Calculated properties

According to r2SCAN+U+rVV10, triclinic C₆H₁₂K₂MnN₈O₁₆ in P1̄ has a hole mass (at 3° from b) of 3.2 m_e and a hole mass (at 9° from the normal to the bc plane) of 35 m_e. At the DFT (r2SCAN) level, orthorhombic InPd₂Y₂ in Immm shows an absorption of a small sphere in water (400 to 700 nm) of 25 μm²/μm³ and an absorption of a small sphere in water (700 to 1350 nm) of 5.9 μm²/μm³. At the r2SCAN+rVV10 level, monoclinic C₈H₂₀Cl₄MoO₂ in P2₁/c shows a distance to the next valence band of its spin of 0.00 eV and a distance to the valence top of the other spin of 1.33 eV. At the r2SCAN+U shifted to the HSE06 gap level, orthorhombic MnNaAsO₄ in Pnma shows a refractive index at 589 nm (along a) of 1.76, a refractive index at 589 nm (along b) of 1.74 and a refractive index at 589 nm (along c) of 1.77. According to r2SCAN shifted to the HSE06 gap, orthorhombic Ho₂SrS₄ in Pnma has a refractive index at long wavelengths of 2.33, an electronic permittivity of 5.45, a refractive index at 589 nm of 2.45, a birefringence at long wavelengths of 0.052, a birefringence at 589 nm of 0.064 and an onset of direct absorption at 1 per μm of 3.48 eV. At the DFT (r2SCAN) level, LaTiTeO6 in P312 shows a log moment slope with log volume of 0.70 and a hydrostatic bulk modulus of 129 GPa. At the DFT (r2SCAN) level, orthorhombic NbYON₂ in Pmc2₁ shows a mean electron effective mass of 1.20 electron masses. According to DFT (r2SCAN), tetragonal Ga₂PdV in P4/mmm has a permittivity at 633 nm (ε1) of 5.0 and a permittivity at 633 nm (ε2) of 27. At the r2SCAN+U level, rhombohedral MoV₂TiO₆ in R3 shows a largest spin moment within a sphere of 2.02 μB. According to DFT (r2SCAN), ScCu12 in I4/mmm has a wavelength (dip in reflectance) of 480 nm and a reflectance (dip in reflectance) of 58 %. At the DFT (r2SCAN) level, BaSrCd2O2S2 in P3m1 shows a volume of 22.8 Å³ per atom. According to DFT (r2SCAN), rhombohedral In₂Au₄MgBa in R3̄m has an electrons per atom (filled shells, Ba 5p) of 6.0, a band centre from the Fermi level (filled shells, Ba 5p) of -13.66 eV, an electrons per atom (filled shells, Au 5d) of 9.7, a band centre from the Fermi level (filled shells, Au 5d) of -4.71 eV, an electrons per atom (filled shells, In 5s) of 1.5 and a band centre from the Fermi level (filled shells, In 5s) of -5.54 eV.